Q: What does r²SCAN+rVV10 give for a (310)-oriented Ga3 Sc5 surface (I4/mcm)?
A: The surface formation energy is 1.58 J/m^2.

Q: What does r2SCAN meta-GGA give for the (30-1) surface of Pt2Ge5 (C2/c)?
A: The surface formation energy is 0.73 J/m^2.

Task: estimate the r²SCAN+U result for a (101̄7)-oriented O3-NaCrO₂ surface.
Answer: surface formation energy 1.24 J/m^2

Q: What does r²SCAN+rVV10 give for the (101) surface of Ag2HgSnS4 (I-42m)?
A: The surface formation energy is 0.45 J/m^2.